ScPd7As2 [No. 139]; DFT (r2SCAN); a-axis lattice constant: 4.029 Å; cell length c: 20.09 Å; density ρ: 9.568 g/cm³; ⟨dNN⟩: 2.572 Å; separation of the closest pair of atoms: 2.491 Å